The initial uptake of Mo(CO)6 after the inhibitor pyrrole (100 Pa; a full layer wherever it stays) on adsorbate-free Mo(110) against non-crystalline Si<sub>3</sub>N<sub>4</sub> with 4.3 NH<sub>2</sub> and 4.3 NH per square nanometre (precursor at 10 Pa) was studied in transition-state theory on rev-vdW-DF2//r²SCAN+rVV10 (no better than guessing on published processes) (remark: this method missed its lab check on sticking probabilities; first steps on ideal surfaces, not a film's selectivity; one patch of a glass that a learned potential made; the slab has a lower form; this approach missed its lab check on selectivity; uptake on Mo(110) may be too low; uptake on Si3N4 is rough), where its log10[uptake rate on Mo(110) / uptake rate on Si<sub>3</sub>N<sub>4</sub>] at 150 °C equals -0.5, its log10[uptake rate on Mo(110) / uptake rate on Si<sub>3</sub>N<sub>4</sub>] at 250 °C equals -1.0 and its log10[uptake rate on Mo(110) / uptake rate on Si<sub>3</sub>N<sub>4</sub>] at 350 °C equals -1.4.